First-principles data

crystal  symmetry  system  functional  onset energy of strong light absorption (abs. coeff. 10/μm) [eV]  reflectance (589 nm) [%]  refractive index at 589 nm  k (589 nm)  refractive index at 193 nm  k (193 nm)  lab value
post-perovskite magnesium metagermanate  Cmcm, #63  ε_biax = +2% in the (100) plane  RS-DDH  6.378  8.339  1.812  0.000  2.059  0.157  unstrained MgGeO3 (phase not stated): refractive index 1.755 (at 589 nm, middle principal value)
Mg5HgS4Se2  P3m1  -4.5% biaxial strain in the (11-20) plane, other dimensions held  LAK  4.091  16.23  2.349  0.039  3.025  0.892  -
C4HfSi3  P-43m, #215  Imm2 configuration, 50% heteroatomic pairs  M06-HF  8.283  15.61  2.306  0.000  2.671  0.000  -
AgCaSb  Pnma, #62  (001) biaxial strain, ε∥ = +1.5%, ε⊥ = 0  MVS  1.959  42.15  4.537  0.843  1.361  1.667  -